Computed values

1. a Si dangling bond (backed by three C) with added SH near the interface of SiO2 on the polar faces of 4H-SiC (model 3), 0.7 Å into the 4H-SiC from interface 1, the Si face, (0001), of 4H-SiC against SiO2: r²SCAN (remark: one site in one model; the site was built around H, so may be tight; a lower structure may be missing; its depth differs with its charge; not checked against measurements) passivation reaction energy (negative if exothermic) exchanging atoms with orthorhombic S8 and H2 molecules (Fermi level at mid-gap of 4H-SiC) -2.04 eV, passivation energy using H2S, liberating 1/2 H2, negative when exothermic, with EF at gap centre of 4H-SiC -1.76 eV